DFT results

brucite-type ferrous hydroxide by r2SCAN+U+rVV10 => formation energy -1.25 eV per atom [observed: formation enthalpy -568.2 kJ/mol (CdI2 type, 298 K)]
Sr5Al9 intermetallic (R-3m) by r2SCAN => formation energy -0.30 eV per atom
ScV2O6 (scandium vanadium oxide) (Cm) by r2SCAN+U => formation energy -2.81 eV per atom
N2Sc3Si (P6_3/mmc) by r2SCAN => formation energy -1.65 eV per atom
ZrPdPb intermetallic (P6_3/mmc) by r2SCANh => formation energy -0.53 eV per atom
CuMnVO4 (copper manganese vanadium oxide) (Cmcm) by r2SCAN+U => formation energy -1.94 eV per atom
ordered CdGe0.5Si0.5P2 (I-4) by r2SCAN => formation energy -0.23 eV per atom
KLiBeH4 (P63) by r2SCAN => formation energy -0.36 eV per atom